First-principles data

scandium orthotantalate (space group P-4m2, tetragonal)
functional: r²SCAN
calculated minimum direct band gap: 3.331 eV

Cd3Mn (space group P4/mmm, tetragonal)
functional: vdW-DF2
mean density of states in a window of roughly ±0.4 eV centred on EF: 0.527 states/eV per atom
largest atomic spin magnetic moment: 3.859 Bohr magnetons

hafnium triselenide, 2D form, with the lattice vectors of HfTe3
functional: PBEsol
hole effective mass mh* harmonically averaged over directions: 0.266 m_e

Al2SeS (space group R3m), on the lattice of Ga2SeS
functional: r2SCANh
calculated band gap Eg: 1.91 eV

WSSe, 2D form, biaxial strain ε∥ = -2%
functional: SevenNet-0 (machine-learned potential)
strain energy per atom: 11.99 meV/atom
average in-plane stress (tensile positive): -3.299 N/m

GeSiO4 (space group Cmmm, orthorhombic), +0.75% strain applied along the [100] axis
functional: PBEsol
lattice parameter a: 6.108 Å
unit-cell parameter b: 6.134 Å
c-axis lattice parameter: 2.778 Å
ρ: 5.256 g/cm³
mean nearest-neighbour (NN) spacing: 1.813 Å
minimum first-shell coordination distance d_min of Si: 1.796 Å

disilicon dinitride oxide (space group Cmc21, orthorhombic), (001) in-plane biaxial strain of -3%, no out-of-plane cell relaxation
functional: GW (G₀W₀@PBE)
calculated band gap Eg: 7.60 eV

Cr2ScSi3 (space group I4/mmm, tetragonal)
functional: PBE
magnetic moment per atom: 0.14 μB per atom